First-principles data

At the DD-PBE0 on HSE06 geometries level, interstitial Ru in monoclinic HfO2 [P21/c] (charge +2, spin 1, about Ci symmetry, nucleus: O with 1 Ru at 2.00 Å and 3 Hf at 2.12 to 2.22 Å, 2.0 Å from the atom with the most spin, mean of 2 alike) (remark: the ground state is unsure) shows a ¹⁷O A_iso of -2.49 MHz, a ¹⁷O anisotropic HFCC A_aniso (A∥ = A_iso + 2A_aniso) of -2.74 MHz, a ¹⁷O CQ of -3.26 MHz and a N↑ − N↓ in the atom's Voronoi cell of 0.049 electrons.

According to r²SCAN on HSE06 geometries, a copper interstitial defect complexed with substitutional nitrogen on the oxygen site in α-quartz silica (charge +2, spin 1, about C1 symmetry, nucleus: O with 2 Si at 1.63 to 1.67 Å, 3.46 Å from the atom with the most spin) (remark: in a test radical the isotropic part was over 25% off the all-electron value) has a ¹⁷O A_iso of -10.6 MHz and a ¹⁷O anisotropic HFCC A_aniso (A∥ = A_iso + 2A_aniso) of -2.72 MHz.

According to PBEsol on HSE06 geometries, a zinc vacancy defect complexed with substitutional indium on the zinc site in B4 zinc oxide (charge 0, spin 1/2, about C1 symmetry, nucleus: O with 4 Zn at 1.96 to 1.98 Å, 3.0 Å from the atom with the most spin) has a ¹⁷O A_iso of -1.37 MHz, a ¹⁷O anisotropic HFCC A_aniso (A∥ = A_iso + 2A_aniso) of -6.92 MHz, a ¹⁷O CQ of -0.59 MHz and a N↑ − N↓ in the atom's Voronoi cell of 0.041 electrons.

At the PBEsol on HSE06 geometries level, N on O's site in InGaZnO4 [P2/m] (Ga and Zn ordered in rows, charge 0, spin 1/2, on the O site with 2 Ga and 2 Zn at a mean 2.03 Å, about Cs symmetry, nucleus: O with 1 Ga at 1.95 Å and 3 In at 2.20 to 2.22 Å, 2.83 Å from the atom with the most spin, mean of 2 alike) shows a ¹⁷O A_iso of -4.14 MHz, a ¹⁷O anisotropic HFCC A_aniso (A∥ = A_iso + 2A_aniso) of -4.87 MHz, a ¹⁷O CQ of -1.36 MHz and a N↑ − N↓ in the atom's Voronoi cell of 0.028 electrons.